Simulation summary

compound & case & theory & electron affinity (EA) [eV] \\
\hline
(110) chalcopyrite CuInTe2 surface & d_slab = 8.9 Å & PBEsol & 4.1 \\